PBEsol+DMFT gives TiCr2AlC2 (P63/mmc) (at 10 GPa) a largest lasting moment of a d shell in the paramagnet of 0.439 μB, a largest instantaneous moment of a d shell of 1.934 μB and a mass enhancement of the quasiparticles of 1.420.